DFT results

## trigonal ordered Sn0.5Ge1.5C (space group P3m1), ε_biax = +0.8% in the (0001) plane
OFR2 results
V/N: 17.1 Å3/atom

## Cu2GeSTe2 (space group Imm2), -1.5% uniaxial strain along [001]
DFT-r2SCAN results
frequency of the lowest Γ-point optical mode (negative values denote imaginary frequencies): 53.60 1/cm